Within r2SCAN meta-GGA, LaNiRuP₂ in No. 119 is found to have a shear modulus of 43 GPa and a Young's modulus of 115 GPa.
MoHg₂P₂S₂ in No. 156 was studied in r2SCAN+rVV10, where its shear modulus equals 19 GPa and its Young's modulus equals 50 GPa.